DFT results

| Formula | Case | Functional | Remark | Result |
|---|---|---|---|---|
| gaseous MoO2Cl2(AsH3) | name: (arsine)dichlorodioxomolybdenum | ωB97X-D3(BJ) | - | energy of zero-point vibrations 0.939 eV |
| O3(ads) → O2(ads) + O(ads) on Ir(111) at an O precoverage of 9.7 nm⁻² | 1.03 nm² cell | rev-vdW-DF2 | the layer rearranges into a higher form than its reference, and a lower one may exist; the search may have missed a lower arrangement of the layer; the barrier may be too low, as DFT didn't follow the whole path | stretched O–O distance of the dissociating bond in the transition state 1.62 Å; magnitude of the TS imaginary frequency with the slab atoms held fixed 164 cm⁻¹; net charge on the adsorbate at the saddle point (Bader partitioning) -0.72 e; zero-point vibrational energy correction to the forward reaction barrier -0.01 eV |
| substitutional Mo on the Ir site in amorphous Ir45Ta55 | mean over sites | PBEsol on r2SCAN geometries | not checked against measurements; a learned potential made the glass; only 2 sites gave a value; sites were chosen for an easy hop of the host's atom | solute–vacancy binding energy for an adjacent Ir vacancy (positive = attraction) -0.16 eV |
| one added water molecule (whole or as two hydroxyls) in amorphous In-Ga oxide (In:Ga = 1:5) | at a site beside a void where it rests at charge 0 as two hydroxyls, with O bonded to Ga at 1.92 Å, Ga at 2.02 Å, and O bonded to In at 2.18 Å, In at 2.21 Å | HISS | a learned potential made the glass; not checked against measurements, and a related check on crystals missed; one site in one model | E(2 OH) − E(intact molecule) -0.91 eV |